DFT results

[RPBE//rev-vdW-DF2] the reaction MoCp(NO)* → Mo(Cp)* + NO* on Mo(110) (remark: only an estimate, as no saddle converged): activation energy from the adsorbed reactant = 0.86 eV
[r²SCAN+rVV10//rev-vdW-DF2] dissociation of adsorbed CH2C(C)O into adsorbed CHC(C)O and H on Rh(211) (remark: the same calculation in rev-vdW-DF2 missed its lab check; the slab's lower magnetic state isn't used): activation energy from the adsorbed reactant = 0.82 eV
[rev-vdW-DF2] dissociation of adsorbed CCCHCHCHCC into adsorbed CCCHCCHCC and H on Ru(10-15) (remark: this method missed its lab check): activation energy from the adsorbed reactant = 1.20 eV
[optB88-vdW//rev-vdW-DF2] the reaction Si(CH3)2(N(C(CH3)(NCH3))(CH3))* → Si(CH3)(N(C(CH3)(NCH3))(CH3))* + CH3* on Ir(111) (remark: the same calculation in rev-vdW-DF2 missed its lab check; only an estimate, as no saddle converged): activation energy from the adsorbed reactant = 0.56 eV